Computed values

SiO2 on Si(001) under 1.5% biaxial tension, Si atom (bonded to 1 H at 1.68 Å and 4 Si at 2.35 to 2.51 Å; bonded to the added H; 7.8 Å into the Si from the interface) at interstitial H (charge -1; 8.8 Å into the Si from the interface) in a stack by r²SCAN ΔSCF on HSE06 geometries (remark: atoms' shifts narrowly missed their lab check; one small model of the interface; the frozen core made Si's shifts 12% too large in test molecules) -> Si 2p CLS vs. the same atom with the defect absent -0.46 eV
low-density a-InGaZnO₄ model with ρ = 5.24 g·cm⁻³, O atom (bonded to 3 In and 1 Ga; 3.41 Å from the defect) at an O vacancy holding one H (charge -1; as H on metal; the missing O was bonded to 2 In and 1 Ga; nearest metals In at 1.6 Å, In at 2.0 Å, In at 2.9 Å, In at 3.5 Å and Ga at 3.5 Å) by r2SCAN (remark: not checked against measurements; a learned potential made the glass; metals trap two of the electrons, and in HSE06 such forms are almost never as stable as charge +1; without the cell's charged background, about 0.2 eV higher per unit of positive charge; with the core hole its sign may differ) -> initial-state oxygen 1s core-electron binding energy minus its mean value in the film without defects 0.49 eV, O 1s binding energy shift without final-state effects, relative to the same atom in the absence of the defect 0.08 eV
amorphous In-Ga oxide (In:Ga = 3:1), O atom (bonded to 3 In; to 3 In and 1 Ga without the defect; 2.56 Å from the defect) at an O vacancy holding one H (charge +1; as H on metal; the missing O was bonded to 4 In; nearest metals In at 2.0 Å, In at 2.4 Å, In at 2.5 Å, In at 2.6 Å and In at 3.2 Å) by r2SCAN (remark: such values missed their lab check; a learned potential made the glass) -> ¹⁷O NMR quadrupolar coupling parameter C_Q 3.24 MHz, asymmetry parameter η of the electric field gradient tensor 0.42
alpha-quartz SiO2 in P3221, interstitial Ag, charge +2, spin 1/2, about C2 symmetry, nucleus: Ag with 6 O at 2.06 to 2.50 Å, part of the defect and with the most spin by HSE06 (remark: transition-metal guests' couplings missed their lab check; the orbital term is left out, and may be large) -> ¹⁰⁷Ag isotropic hyperfine parameter A_iso -17.7 MHz, b(¹⁰⁷Ag) (A∥ = a + 2b) -39.0 MHz
ZrCl₄ on a-Si₃N₄ with 4.3 NH₂ and 4.3 NH per nm², associative (non-dissociative) adsorption at 0.86 nm⁻² by HSE06-D3//r²SCAN+rVV10 (remark: not checked against measurements; one small patch, and a learned potential made the glass; the surface is metastable, as it has a lower form) -> binding energy to the surface (negative if bound) -2.35 eV
the aqueous cleavage of the Si-H bond of Si(GeH3)2F-H (a cluster model of SiGe) by HF, 3 further explicit waters, etchant at 1 mol/L, associative path by PBE0-D3(BJ)/SMD//B3LYP-D4 (remark: this method missed its lab check) -> ΔG‡(25 °C, largest rise from reactants or any earlier minimum) 58.6 kJ/mol, log10 of the reaction rate per bond in 1/s from the Eyring equation at 25 °C with 1 M etchant 2.5
unimolecular gas-phase decomposition of Mo(CO)₅(N₂) to Mo(CO)₅ + N₂ by B2GP-PLYP-D3(BJ)//ωB97X-D3(BJ) (remark: not checked against measurements) -> bond dissociation energy D_0 0.94 eV
clean TiN(100) surface, reaction C4H12NSi* + H2 → C4H13NSi + H* at a full inhibitor layer of bis(dimethylamino)dimethylsilane (bound by SiMe2(NMe2)2 → SiC4H12N* + C2H6N*; 1.1 per nm²), 1.78 nm² of surface per supercell by r²SCAN+rVV10 (remark: its electronic state is in doubt; other bonds change too) -> Si–H separation at the saddle point for the bond that forms 1.56 Å, H–N separation at the saddle point for the bond that forms 1.03 Å, H-H distance at the transition state, for a bond that the reaction breaks 1.80 Å, d_TS(Si–N) of the bond cleaved in the reaction 1.99 Å, d_TS(N–Ti) of the bond cleaved in the reaction 2.26 Å, lower bound on the magnitude of the imaginary vibrational frequency at the transition state 119 1/cm
ionization of the monoanion [CrO₃(OH)]⁻ to the dianion [CrO₄]²⁻ and H⁺ in aqueous media by PBE0-D3(BJ)/SMD//B3LYP-D4 with 12 explicit outer waters (remark: the same calculation in ωB97M-V/SMD missed its lab check; the method's mean absolute error on like measurements is 2.2 log units) -> −log K_a at 25 °C 3.8
amorphous In-Ga-Zn-O (In:Ga:Zn = 3:1:2), In atom (bonded to 6 O; to 5 O without the defect; 2.78 Å from the defect) at interstitial H (charge -1; as a hydroxyl; nearest metals Zn at 2.3 Å, In at 2.4 Å, In at 2.7 Å, In at 2.8 Å and In at 3.0 Å) by HSE06 on r²SCAN geometries (remark: such values missed their lab check, which had only other elements; a learned potential made the glass; metals trap two of the electrons, and in HSE06 such forms are almost never as stable as charge +1; includes a lasting rearrangement of the glass) -> ¹¹⁵In quadrupolar coupling constant C_Q 280 MHz
alpha-Al₂O₃ in R-3c, Pb atom occupying an Al lattice site (Pb_Al), +1 charge state, excluding phonon scattering by free carriers, isotropic average by r²SCAN + T-matrix and Boltzmann transport (remark: this method missed its lab check on dopants that give free carriers; the defect's scattering is probably a little low; may not be converged in the phonon mesh) -> κ_ph (T = 300 K, n_def = 1 × 10¹⁷ cm⁻³) 39.5 W/m·K, lattice component of the thermal conductivity at 300 K with 1 × 10¹⁸ defects per cm³ 39.0 W/m·K, lattice thermal conductivity at 300 K for a defect concentration of 1 × 10¹⁹ cm⁻³ 36.0 W/m·K, lattice heat conductivity for 1 × 10²⁰ defects per cubic centimetre at 300 K 25.8 W/m·K, phononic thermal conductivity at 300 K with 1 × 10²¹ defects per cubic centimetre 10.3 W/m·K
Ga₂O₃ (amorphous), H atom (neighbours Ga at 1.52 Å (which has 3 O); nearest O at 2.38 and 2.58 Å) at interstitial H (charge -1; as H on metal; nearest metals Ga at 1.5 Å, Ga at 2.9 Å, Ga at 2.9 Å, Ga at 3.0 Å and Ga at 3.0 Å) by r2SCAN (remark: such values missed their lab check, which had only other elements; a learned potential made the glass; usually not the lowest form at this charge; includes a lasting rearrangement of the glass) -> ²H C_Q 0.082 MHz, asymmetry parameter η of the electric field gradient tensor 0.02
the aqueous oxidation of the Si-H bond of SiF3-H by H2O2, 3 further explicit waters, etchant at 1 mol/L, multistep oxidation by LC-ωPBE-D3(BJ)/SMD//B3LYP-D4 (remark: this method missed its lab check) -> Gibbs free energy of the reactant complex relative to the separated reactants at 25 °C 36.1 kJ/mol, ΔG(INT) vs. separated reactants (adduct, 25 °C) 27.5 kJ/mol, Gibbs free energy of TS2 (H–O formation, Si–H and O–O cleavage, H transfer) relative to the separated reactants at 25 °C 93.4 kJ/mol, relative free energy of the product complex (PC) at 25 °C, with the sum of the isolated reactants set to zero -434.1 kJ/mol
aq. reaction yielding CH₃(NH₂) + Si(OH)₃(OP(O)(OH)₂) from Si(OH)₃(NHCH₃) + H₃PO₄, undissociated solutes at 1 mol L⁻¹ in pure water, no explicit solvent molecules by PBE0-D3(BJ)/SMD//B3LYP-D4 (remark: checked against only a few measurements) -> change in Gibbs energy on reaction at 25 °C -42.0 kJ/mol
bare Mo(110) slab, reaction MoO2(acac)2 → MoO(acac)2* + O* (MoO2(acac)2 = bis(acetylacetonato)dioxomolybdenum) at a full inhibitor layer of acetylacetone (enol) (bound by Hacac → C5H7O2* + ½ H2; 3.3 per nm²), surface cell area 1.54 nm², p = 10 Pa by transition-state theory on r²SCAN+rVV10 (remark: not checked against measurements; from a constrained structure, not a true saddle; the inhibitors move aside, over an unknown barrier; the top may be a constrained point on the way into the layer; with estimated vibrations) -> Arrhenius activation energy of the reaction from the adsorbed state at 250 °C 1.19 eV, log10(ν / s⁻¹) of the reaction out of the adsorbed state at 250 °C 12.1, log k (base 10, k in s⁻¹) for the surface reaction from the adsorbed state at 250 °C 0.6, decadic logarithm of the reverse reaction rate constant, k in s⁻¹, at 250 °C 5.1, log10 of the forward turnover frequency in s⁻¹ at 250 °C, neglecting the reverse reaction -6.4
NF₃ adsorbed on silicon (100)-(2×1) with one NH₂ and one H on every dimer, the NH₂ groups lined up on the same side of the row, associative (non-dissociative) adsorption at 0.85 nm⁻² by r²SCAN+rVV10 (remark: at best metastable, as a reacted form is lower in r2SCAN+rVV10) -> shortest nonbonded F···H distance between adsorbate F and surface H 2.43 Å, largest change in F-N bond length on adsorption 0.007 Å
uncovered (110) surface of SnO₂ in the rutile structure, top Sn atom (originally bonded to 5 O) carrying 2 OCH3 (the surface has 2 H on its O atoms), periodic surface cell, 1.29 nm² in area by r²SCAN+rVV10 (remark: a state may be metastable; sensitive to the slab's thickness) -> Bader charge of the Sn atom 2.50 e, total ligand charge from Bader analysis -1.20 e, Δz(Sn), outward positive 1.10 Å, smallest bond length linking the tin atom to the surface 2.03 Å, number of surface bonds retained by the Sn atom 4
aqueous-phase oxidation of the germanium–hydrogen bond of GeH(GeH₃)(OH)-H, a cluster representing germanium, by peroxyacetic acid, 3 extra explicit waters, c(etchant) = 1 mol/L, oxidation in one step by ωB97M-V/C-PCM//B3LYP-D4 (remark: this method missed its lab check; probably too high, as this functional overestimates saddles with a long O-O bond) -> relative Gibbs free energy of the TS (separated reactants = 0, 25 °C, forms Ge-O and H-O, breaks Ge-H and O-O, transfers 2 H) 131.1 kJ/mol
non-polar orthorhombic (Pbcn) HfO2 with Si on 6.25% of the cation sites, clamped to the polar phase's (111) plane at +2% biaxial strain, in its own lowest orientation, one quasi-random Hf30Si2O64 cell by PBEsol (remark: not checked against measurements) -> shortest cell edge in the pseudocubic setting 4.941 Å, pseudocubic lattice parameter b_pc, with a_pc ≤ b_pc ≤ c_pc 5.128 Å, longest pseudocubic lattice constant 5.531 Å
gas-phase reaction WOBr4 + SiH4 → W(O)HBr3 + SiH3Br by ωB97M(2)//PBE0-D3(BJ) (remark: not checked against measurements) -> apparent enthalpy barrier of the single step at 298 K, relative to infinitely separated reactants 70.7 kJ/mol
CHCHCHCC(ads) on Al-terminated CuAl₂(001), θ phase by rev-vdW-DF2 (remark: this method missed its lab check) -> formation energy referenced to gas-phase CH₄ and H₂ 6.25 eV
cleavage of Ir(PF₃)₄* into Ir(PF₃)₃* and PF₃* on IrSi(011) terminated by Si (axis convention b < a < c) by harmonic transition-state theory on optB88-vdW//rev-vdW-DF2 (remark: the same calculation in rev-vdW-DF2 missed its lab check on barriers) -> lg(k_fwd/s⁻¹) at 200 °C 9.8, lg(k_fwd/s⁻¹) at 300 °C 10.2, lg(k_fwd/s⁻¹) at 400 °C 10.6, log10 of the site-normalized backward rate constant in s⁻¹ at unit coverages, 300 °C -5.3
AlH₂(N(CH₃)₃)* → AlH₂* + N(CH₃)₃* on Al/Ir-terminated IrAl(110) by harmonic transition-state theory on rev-vdW-DF2 (remark: this method missed its lab check on barriers; a bond is so stretched that an adsorbate may be little more than its pieces; only an estimate, as no saddle converged) -> lg(k_fwd/s⁻¹) at 200 °C 5.2, lg(k_fwd/s⁻¹) at 300 °C 6.7, lg(k_fwd/s⁻¹) at 400 °C 7.8, log10 of the site-normalized backward rate constant in s⁻¹ at unit coverages, 300 °C 7.8
cubic RhAl in Pm-3m, Rh-site vacancy (V_Rh) by r²SCAN + defect scattering theory (remark: not checked against measurements; may not be converged with the cell's size) -> dρ_0/dc (c → 0) 5.18 μΩ cm per at.%